DFT results

B2GP-PLYP-D3(BJ)//ωB97X-D3(BJ) predicts that gaseous NiI (name: nickel monoiodide) (remark: not checked against measurements; the double hybrid and the other functionals disagree; includes a large, rough spin-orbit shift; a ground state's spin is unsure; an electronic state is unsure) has an adiabatic IE of 9.28 eV.
r²SCAN ΔSCF on r²SCAN+rVV10 geometries predicts that a Cl atom (in Cl3Si; bonded to Si; one of 3 alike) of the adsorbed product of the step O-H* + Si(nPr)Cl3 → O-SiCl3* + C3H8 on a-SiO₂ with OH coverage of 4.1 nm⁻² (adsorbed at an areal density of 0.69/nm²) (remark: its lab check passed, but had no case like this; one small patch, and a learned potential made the glass; the surface is metastable, as it has a lower form; the product may have lower forms) has a Cl 2p3/2 binding energy (referenced to the vacuum level of the adsorbate-free surface, calibrated to one measured line) of 206.24 eV.
rev-vdW-DF2 predicts that the H-transfer step from adsorbed CH₃CHCH₂ to the Ir(111) surface, CH₃CHCH₂* → CH₃CHCH* + H* (remark: this method missed its lab check) has an activation energy (Ea) relative to the adsorbed reactant state of 0.25 eV and a TS energy vs. gas-phase reactant of -1.11 eV.
r²SCAN+rVV10 gives the reaction Si-OH + HCl → Si-Cl + H2O of one molecule with one Si-OH bond in amorphous SiO₂ with one OH group per six Si atoms (Si₃₆O₇₅H₆ model) (for a representative 1.62 Å bond between the Si under attack (bound to 4 O) and the leaving-group O (bound to 1 H and 1 Si, bond angle 114°)) (remark: the glass is a bond-switching model; the highest of 2 saddles) a calculated Eg (Γ point, TS) of 5.42 eV.
HSE06 on r²SCAN geometries gives an O atom (bonded to 3 In; 3.25 Å from the defect) at an O vacancy holding one H (charge -1; as H on metal; the missing O was bonded to 3 In; nearest metals In at 1.9 Å, In at 2.0 Å, In at 2.4 Å, In at 2.7 Å and Zn at 4.0 Å) in non-crystalline In-Zn oxide of metal composition In:Zn = 5:1 (remark: such values missed their lab check; a learned potential made the glass; the structure isn't a minimum in HSE06; it may ionize in a larger cell; metals trap two of the electrons, and in HSE06 such forms are almost never as stable as charge +1) a ¹⁷O quadrupolar coupling constant C_Q of 5.34 MHz.
HSE06 gives a Mg-on-Ti substitution in tetragonal TiSrO₃ (I4/mcm) (charge -1, spin 1/2, about C1 symmetry, nucleus: Sr with 12 O at 2.61 to 2.92 Å, 2.61 Å from the atom with the most spin) (remark: this charge is never the stable one; some of the distortion may be the host's own; the isotropic part lacks core polarization) a ⁸⁷Sr principal hyperfine coupling constant of smallest magnitude of 4.24 MHz, a principal HFCC A(⁸⁷Sr), intermediate in magnitude of 5.00 MHz and a ⁸⁷Sr principal hyperfine coupling constant of largest magnitude of 5.48 MHz.
transition-state theory on r²SCAN+rVV10 gives the reaction [C6H6N]* + Hf(MeCp)2Me(OMe) → Me* + [C6H6N]Hf(MeCp)2(OMe) (Hf(MeCp)2Me(OMe) = methoxo(methyl)bis(methylcyclopentadienyl)hafnium) at a full inhibitor layer of aniline (bound by aniline + OH* → C6H6N* + H2O; 4.2 per nm²) on amorphous HfO₂ with 6.7×10¹⁴ OH/cm² (1.19 nm² slab cell, gas phase at 10 Pa) (remark: not checked against measurements; one patch of a glass that a learned potential made; with estimated vibrations) an Arrhenius activation energy for desorption of the gaseous product at 250 °C of 0.85 eV, a log10(ν_des / s⁻¹) of the gaseous product at 250 °C of 20.4 and a base-10 logarithm of the product desorption rate constant in s⁻¹ at 250 °C of 12.2.
transition-state theory on optB88-vdW//r²SCAN+rVV10 predicts that the reaction [C2H4S]H* + RuO4 → [C2H4S]ORuO2(OH)* at a full inhibitor layer of ethanethiol (bound by EtSH → C2H5S* + ½ H2; 6.1 per nm²) on clean (111) surface of copper (1.48 nm² slab cell, gas phase at 10 Pa) (remark: not checked against measurements; each molecule is taken to wait as the bound ion; the adsorbed precursor is ionized, so this holds only at about one per cell; with estimated vibrations) has an Ea(from adsorbed state, 250 °C) in the Arrhenius rate law of 1.11 eV and a log10 of the forward rate constant from the adsorbed state (s⁻¹) at 250 °C of 0.9.
r²SCAN gives an O atom (bonded to 3 In at 2.06 to 2.10 Å) in amorphous In-Ga-Zn oxide (In:Ga:Zn = 5:1:3) (defect-free, quenched sample 4) (remark: such values missed their lab check; a learned potential made the glass) a ¹⁷O quadrupolar coupling constant C_Q of 4.86 MHz and an asymmetry parameter η of the electric field gradient tensor of 0.48.
r²SCAN predicts that interstitial As at the Σ5 (001) twist grain boundary in diamond-cubic Si (defect charge 0, 1 atom per 1.48 nm² of GB plane) (remark: not checked against measurements) has a segregation energy from interstitial solution in bulk silicon to the energetically most favourable site (negative if bound) of -2.08 eV.
LDA + Kubo-Greenwood on PBEsol geometries gives oxygen atoms randomly occupying nitrogen lattice sites in Mo₂N (I4₁/amd) (3.1 defects per 100 lattice sites, i.e. 9% of the N sublattice, static lattice, directionally averaged) (remark: not checked against measurements; the extrapolation to zero broadening is over 20% unsure; may be somewhat high, as the method gives the perfect crystal a resistivity too; the perfect host distorts too; even the perfect host changes shape in PBEsol, so it may not keep this structure) a residual (zero-temperature) resistivity of 21.6 μΩ-cm and a residual resistivity per unit defect concentration of 6.9 μΩ cm per % of sites.
r²SCAN ΔSCF predicts that a Zn atom (neighbours O at 1.91, 1.97 and 2.03 Å; H at 1.67 Å; nearest metal Ga at 3.08 Å; 1.58 Å from the defect) at an O vacancy holding one H (charge -1; as H on metal; the missing O was bonded to 2 In, 1 Ga and 1 Zn; nearest metals Zn at 1.6 Å, Ga at 2.2 Å, In at 2.4 Å, Ga at 3.1 Å and In at 3.3 Å) in amorphous InGaZnO₄ (remark: not checked against measurements; a learned potential made the glass; metals trap two of the electrons, and in HSE06 such forms are almost never as stable as charge +1; without the cell's charged background, about 0.2 eV higher per unit of positive charge) has a Zn 2p chemical shift in binding energy, referenced to the average of all Zn sites in the defect-free film of -0.11 eV.
HSE06 on r²SCAN+rVV10 geometries gives the antipolar Pbca polymorph of HfO₂ co-substituted with yttrium (6.25% of metal sites) and titanium (3.12% of metal sites) and compensated by oxygen vacancies (1.56% of oxygen sites) (fully relaxed Hf₂₉Y₂TiO₆₃ supercell, one special quasi-random structure) (remark: not checked against measurements) an energy above the polar orthorhombic phase (Pca2_1) of -11.2 meV per formula unit.
r²SCAN predicts that a Zn-on-In substitution adjacent to the In vacancy in bixbyite In₂O₃ (Ia-3) (lowest-energy state along the hop path) (remark: the pair may not be bound; a rival form or path lies close; not checked against measurements) has a minimum principal component of the elastic dipole tensor, charge state -4, Fermi level at the valence band maximum (positive for expansion) of 5.5 eV, an elastic dipole tensor, middle principal component, q = -4, EF at VBM, positive if the defect expands the lattice of 6.2 eV and a maximum eigenvalue of the elastic dipole tensor Pij for q = -4 and EF = E_VBM (positive = expansive) of 11.4 eV.
r²SCAN on r²SCAN+rVV10 geometries gives an unsupported (100) nanosheet comprising 6 cationic layers of orthorhombic Pbcn-Hf₀.₅Zr₀.₅O₂ (uncapped, strained -1.5% along both in-plane axes, Hf and Zr each occupying every other cation plane, face indexed on a 4.9 × 5.7 × 5.2 Å lattice) (remark: not checked against measurements) an energy of the corresponding bulk at the same strain with respect to unstrained monoclinic (P21/c) bulk of 120.8 meV per cation.
HSE06 on r²SCAN geometries predicts that an O atom (bonded to 2 Ga and 1 Zn; 3.52 Å from the defect) at interstitial H (charge -1; as a hydroxyl; nearest metals Ga at 2.3 Å, Zn at 2.4 Å, Ga at 2.5 Å, Ga at 2.6 Å and Ga at 2.7 Å) in non-crystalline Ga-Zn oxide of metal composition Ga:Zn = 5:1 (remark: such values missed their lab check; a learned potential made the glass; metals trap two of the electrons, and in HSE06 such forms are almost never as stable as charge +1; includes a lasting rearrangement of the glass) has a ¹⁷O quadrupolar coupling constant C_Q of 4.62 MHz.
ωB97X-D3(BJ) gives gaseous ZrMe4 (name: tetramethylzirconium) a zero-point energy correction of 3.694 eV.
PBEsol gives perovskite SrTiO3 ((110) film clamped to the lattice of SrRuO3, space group Cc, pseudocubic axes a ≤ b, single domain at 0 K and fixed strain) (remark: the same calculation in r2SCAN+rVV10 missed its lab check; a very soft mode makes the permittivity uncertain normal to the film; functionals disagree over twofold along one direction; functionals disagree on how polar it is; the cell is polar, so this may be a frozen ferroelectric's response; omits the quantum motion that keeps real SrTiO3 non-polar) a minimum principal static relative permittivity of 132, an intermediate principal static dielectric constant of 275 and a static relative permittivity εr (maximum principal value) of 280.
r²SCAN+rVV10 predicts that a slab model of the tetragonal ZrO₂ (101) surface (P42/nmc, free-standing, 5 cation layers) (HF adsorbed on both surfaces at 4 per 45 Å² each, indexed to lattice parameters 3.6, 3.6 and 5.2 Å) (remark: not checked against measurements; sensitive to the arrangement of H) has a magnitude of the vacuum-level offset between the two faces of 0.01 eV and a shift in bulk-based ionization potential from the bare-slab value (averaged over both surfaces) of -0.17 eV.
PBEsol + non-self-consistent spin-orbit coupling on rescaled r²SCAN geometries predicts that an isolated 2.23 nm thick (110) slab of Mo (Im-3m) (10-atomic-layer-thick film) has a density of states at the Fermi level of 0.700 states/(eV atom).
a collision-limit estimate on r²SCAN-D4//PBE0-D3(BJ) gives the gas-phase reaction GaCl3(PH3) → GaCl3 + PH3 (remark: not checked against measurements) an upper limit of log10 k∞ (k∞ in s⁻¹) at 200 °C of 9.4, an upper limit of log10 k∞ (k∞ in s⁻¹) at 300 °C of 10.7 and an upper limit of log10 k∞ (k∞ in s⁻¹) at 400 °C of 11.6.
LDA gives polar orthorhombic (Pca21) Hf₀.₅Zr₀.₅O₂ with La on 12.5% of the cation sites and Nb on 12.5% of the cation sites (zero stress, single Hf₁₂Zr₁₂La₄Nb₄O₆₄ SQS, single domain, axis 1 ∥ long axis, axis 3 ∥ P (fluorite reference)) (remark: not checked against measurements; linear only in small strains) an e33 of -3.02 C m⁻², an e31 of -2.04 C m⁻², an e32 of -1.64 C m⁻², an e15 of -0.24 C m⁻² and an e24 of 0.90 C m⁻².
PBE0-D3(BJ)/SMD//B3LYP-D4 with no outer waters gives the aqueous conversion of [Co(C6H5O)(H2O)5]⁺ (octahedral, quartet, ligand bound by 1 phenolic O) to [Co(C6H5O)(H2O)4]⁺ (trigonal bipyramidal, quartet, ligand bound by 1 phenolic O) (balanced by liquid water; ligand, in any protonation state: phenolate) (remark: not checked against measurements) a standard Gibbs energy difference (products − reactants) at 25 °C of 8.6 kJ mol⁻¹.
r²SCAN-D4//PBE0-D3(BJ) predicts that the gas-phase reaction AsH2(NEtMe) → AsH3 + MeN=CHMe (remark: not checked against measurements) has a ΔH_298K for the reaction of 37.0 kJ mol⁻¹.
ωB97M-V//ωB97X-D3(BJ) predicts that the gas-phase dissociative ionization e⁻ + Ti(iPr)(OMe)3 → Ti(iPr)(OMe)2⁺ (rearranged) + OCH3 + 2 e⁻ (remark: not checked against measurements) has a thermodynamic energy threshold E_thr at 0 K of 10.41 eV.
harmonic transition-state theory on r²SCAN+rVV10//rev-vdW-DF2 gives RuH(PF₃)₃* → RuH(PF₃)₂* + PF₃* on Ru(0001) (remark: the same calculation in rev-vdW-DF2 missed its lab check on barriers; an earlier saddle may be higher) a log₁₀ of the forward rate constant kf (s⁻¹) at 200 °C of 8.7, a log₁₀ of the forward rate constant kf (s⁻¹) at 300 °C of 9.3 and a log₁₀ of the forward rate constant kf (s⁻¹) at 400 °C of 9.8.
CCSD(T)//ωB97X-D3(BJ) gives gaseous Ga(CF3) (name: (trifluoromethyl)gallium) an ionization energy without geometry relaxation of 9.30 eV.
r²SCAN predicts that CoSi₂(100) (Fm-3m) (fluorite-type structure, 15.9 Å slab, with a stepped cut in a cell of 5.31 × 5.31 Å, for the outermost Co atom) (remark: r2SCAN probably overstates the clean faces' magnetism) has a Bader effective charge Q of -0.43 e, a minimum Co-Si distance of 2.278 Å and an on-site magnetic moment m of 1.16 Bohr magnetons.
r²SCAN gives an O atom (bonded to 3 In; 2.91 Å from the defect) at an O vacancy holding one H (charge -1; as H on metal; the missing O was bonded to 3 In; nearest metals In at 1.5 Å, In at 2.1 Å, In at 2.4 Å, Zn at 2.4 Å and In at 3.6 Å) in amorphous In-Zn oxide (In:Zn = 2:1) (remark: such values missed their lab check; a learned potential made the glass; it may ionize in a larger cell; metals trap two of the electrons, and in HSE06 such forms are almost never as stable as charge +1; includes a lasting rearrangement of the glass) a ¹⁷O quadrupolar coupling constant C_Q of 5.41 MHz and an asymmetry parameter η of the electric field gradient tensor of 0.54.
DD-PBE0 on HSE06 geometries predicts that a Ti-on-Si substitution adjacent to the C vacancy in 4H-SiC (4H polytype, charge +1, spin 1/2, on the hexagonal site of C and the quasi-cubic site of Si, about Cs symmetry, nucleus: Si with 3 C at 1.86 to 1.87 Å, 2.82 Å from the atom with the most spin) (remark: the isotropic part lacks core polarization) has a ²⁹Si isotropic hf coupling (Axx + Ayy + Azz)/3 of -78.3 MHz and a ²⁹Si anisotropic HFCC A_aniso (A∥ = A_iso + 2A_aniso) of -21.5 MHz.
transition-state theory on rev-vdW-DF2//r²SCAN+rVV10 predicts that the reaction Ru(chd)(CO)3 → Ru(chd)(CO)2* + CO* (Ru(chd)(CO)3 = tricarbonyl(1,3-cyclohexadiene)ruthenium) at a full inhibitor layer of pyridine (bound by pyridine → C5H4N* + ½ H2; 4.5 per nm²), less one molecule per cell, on bare TiN(100) (1.78 nm² cell, gas at 10 Pa) (remark: not checked against measurements; with estimated vibrations) has an Ea(from adsorbed state, 250 °C) in the Arrhenius rate law of 1.58 eV, a log10 of the forward rate constant from the adsorbed state (s⁻¹) at 250 °C of -3.9, a log10 of the reverse rate constant in s⁻¹ at 250 °C of 2.8 and a log10 of the forward rate per site in s⁻¹ at 250 °C, ignoring the reverse reaction of -15.7.
HSE06 ΔSCF on r²SCAN+rVV10 geometries predicts that a Ti atom (bonded to 4 Cl, and to 3 O of the surface) of intact adsorbed TiCl4 on hydroxylated α-Al2O3(0001), with 15.3 bridging OH per nm² (coverage 0.73 per nm²) (remark: not checked against measurements; less sure, as electrons probably drifted into a level that the hole pulls down; less sure for a transition metal in a compound) has a titanium 2p3/2 core-electron binding energy shift (ΔCEBE) from Ti bonded to 4 Cl in gaseous TiCl₄ of -2.77 eV.